Simulation summary

## rhombohedral Ba-Pt compound BaPt3(11-20) (R-3m), 9.1 Å film
HSE results
DOS within ~0.2 eV of EF: 0.534 states/eV per atom

## AuAg4, (110) film, about 9 Å thick ({210} on the underlying cubic axes), with In for the outermost Ag
HSEsol results
remark: doubtful
DOS within ~0.2 eV of EF: 0.372 states/eV per atom

## cubic Hf-Zr-Ru-Rh compound HfZrRuRh(110) (F-43m), 6.9 Å film
HLE17 results
remark: doubtful
DOS within ~0.2 eV of EF: 0.692 states/eV per atom

## tetragonal Fe-Pt-Ni compound Fe2PtNi(100) (I-4m2), 7.3 Å film
vdW-DF2 results
DOS within ~0.2 eV of EF: 0.903 states/eV per atom
spin polarisation near the Fermi level: -63.73 %
maximum site-projected spin moment: 3.034 μB

## trigonal CrMoCN(11-20) (P3m1), 4.2 Å film
BEEF-vdW results
DOS within ~0.2 eV of EF: 0.831 states/eV per atom

## monoclinic yttrium silver silicide Y3Ag2Si4(010) (C2/m), 4.2 Å film
GGA-PBEsol results
DOS within ~0.2 eV of EF: 0.645 states/eV per atom

## tetragonal Mg-La-Y compound MgLaY(100) (I4mm), 9.4 Å film
r²SCAN results
DOS within ~0.2 eV of EF: 1.054 states/eV per atom

## tetragonal Sc-Al compound Sc5Al3(100) (I4/mmm), 8.7 Å film
GGA-PBEsol results
DOS within ~0.2 eV of EF: 1.418 states/eV per atom